Calculations on Zn-Ti co-doped wurtzite AlN with 16.7% Zn and 16.7% Ti on the cation sites ((0001) film, in-plane biaxial strain -1%, a single quasi-random Al32Zn8Ti8N48 configuration) with r2SCAN+rVV10 (remark: this method missed its lab check) yield a basal-plane high-frequency permittivity ε∞,11, 3 ∥ c of 5.28 and an ε∞,∥ of 5.58.
Calculations on a freestanding anatase-phase (I41/amd) TiO2 nanosheet with (100) faces and 8 cation layers (lattice relaxed parallel to the surface, original as-cut areas, both faces bare) with r2SCAN+rVV10 (remark: not checked against measurements; the k-mesh can miss a band edge) yield an electron affinity measured from the bulk EC to the mean of the two surface vacuum levels of 4.82 eV.
With HSE06 on r2SCAN+rVV10 geometries, we obtain for polar orthorhombic (Pca21) HfO2 with Ti on 6.25% of the cation sites (clamped to the polar phase's (001) plane at -2% biaxial strain, in its own lowest orientation, one quasi-random Hf30Ti2O64 cell) (remark: not checked against measurements) a ΔE relative to the polar Pca2_1 film of -32.4 meV per formula unit.
Calculations on indium atom replacing gallium in a free-standing GaSe monolayer with rev-vdW-DF2 yield a favored charge state with the Fermi energy at the gap centre of 0.00 e.
Calculations on the wet-etch step in which aqueous HF2⁻ breaks the Si-H bond in silicon native oxide (modeled as the cluster Si(OSiH3)2(SiH3)-H) (associative attack at 1 molar etchant, with 3 more water molecules included explicitly) with PBE0-D3(BJ)/SMD//B3LYP-D4 (remark: this method missed its lab check) yield a ΔG of the product complex vs. separated reactants (25 °C) of -71.7 kJ/mol.
Calculations on B on Si's site next to Hf on Si's site in beta-Si3N4 (P63/m) (charge 0, C1 but nearly Cs symmetry, local vibrational mode: the 2nd highest of 3, in a phonon gap) with RPBE at r2SCAN's lattice (remark: its lab check passed, but had no case like this; may lie within the host's longitudinal optical band) yield an ω_harm of 784 cm⁻¹.
With DD-PBE0, we obtain for O-vacancy defect in a-In-Ga-Zn-O of metal composition In:Ga:Zn = 3:2:1 (atomic) (174-atom supercell, sample 8, EF at the CBM, referenced to ½O2) (remark: a learned potential made the glass; not checked against measurements) a formation energy of the most favorable site in the +2 charge state of 2.93 eV and a formation energy of the most favorable site in the 0 charge state of 2.12 eV.
With transition-state theory on r2SCAN on r2SCAN+rVV10 geometries, we obtain for one HF molecule in amorphous organosilicate dielectric (SiCOH) containing one -CH3 group per silicon atom (simulated as Si22C22O33H66) (remark: not checked against measurements; the glass is a bond-switching model; uncertain by an order of magnitude or more; a real film may be far more permeable; in some cells a lower path may be missing, or one of the path's saddles is unconfirmed, so the barrier may be too low, or the top is approximate, as no saddle converged) a lg P at 200 °C (permeability P in mol/(m·s·Pa), dilute permeant, median over 5 cells) of -14.6 and a lg P at 400 °C (permeability P in mol/(m·s·Pa), dilute permeant, median over 5 cells) of -14.6.
Calculations on La2Ir7 (R-3m) (r2SCAN structure) with r2SCAN+SOC + Boltzmann transport with a constant mean free path (remark: the same calculation in r2SCAN missed its lab check) yield a 295 K Hall concentration (unsigned, from the mean Hall coefficient) of 29.4 ×10²² cm⁻³ and a μH(295 K) per nm of mean free path of 0.0996 cm² V⁻¹ s⁻¹.
Calculations on a 3-atom Bi cluster on Si(100)-(2×1):H with one H on each dimer atom (lowest-energy structure found, unreacted with the surface) with PBEsol (remark: the same calculation in r2SCAN+rVV10 missed its lab check; rests on an intact structure that is metastable against reacting with the surface) yield an energy gain per atom on clustering of isolated adatoms (positive if clustering is favourable) of 1.55 eV, an E_(N−1) + E1 − EN (adsorbed clusters and isolated adatom) of 2.20 eV and an Eb = (E_slab + n E_atom − E_cluster/slab)/n of 1.98 eV.
With ωB97X-D3(BJ), we obtain for gaseous NbF5(NH3) (name: amminepentafluoroniobium) an energy of zero-point vibrations of 1.377 eV.
With HSE06 on r2SCAN geometries, we obtain for an In atom (neighbours O at 2.06, 2.09, 2.16, 2.22 and 2.28 Å; nearest metal Zn at 3.01 Å; 4.7 Å from the defect) at an O vacancy (charge +1; the missing O was bonded to 2 Ga and 1 Zn; nearest metals Ga at 1.9 Å, Zn at 2.0 Å, Ga at 2.2 Å, Ga at 3.7 Å and Zn at 3.9 Å) in a-InGaZnO (In:Ga:Zn = 1:3:2) (remark: a learned potential made the glass; this form is never the stable one in HSE06) an atomic s spin population ρs in the PAW sphere of 0.001 electrons, an α minus β p-electron population in the atom's PAW sphere of 0.001 electrons and an atomic d spin population ρd within the PAW radius of 0.001 electrons.
Calculations on the gas-phase dissociative ionization e⁻ + RuMe(CO)2 → RuMe(CO) + CO⁺ + 2 e⁻ with r2SCAN-D4//ωB97X-D3(BJ) (remark: not checked against measurements) yield a thermochemical threshold at 0 K of 15.78 eV.
Calculations on Sn(As) in cubic gallium monoarsenide (charge state -1) with r2SCAN yield a Sn–Ga distance to the 4 nearest Ga neighbors of 2.53 Å and a Sn–Ga stretching force constant for the 4 nearest Ga neighbors of 7.9 eV/Å².
With B2GP-PLYP-D3(BJ)//ωB97X-D3(BJ), we obtain for the gas-phase ion-pair dissociation e⁻ + Mg(SiH3)Cl → Mg(SiH3)⁺ + Cl⁻ + e⁻ (remark: not checked against measurements) a thermochemical threshold at 0 K of 7.70 eV.
Calculations on the gas-phase reaction cyclo[CH(CH2CH3)CH2CH2CH2CH2CH2] → cyclo[C(CH2CH3)CH2CH2CH2CH2CH] + H2 with RPBE//ωB97M-V (remark: the same calculation in ωB97M-V missed its lab check on main-group barriers) yield an activation enthalpy at 298 K (one step) of 402.6 kJ/mol.